DFT results

## Sr2Ca2Sb2S [I4/mmm, #139]
DFT-LDA results
cell volume per atom: 31 A^3/atom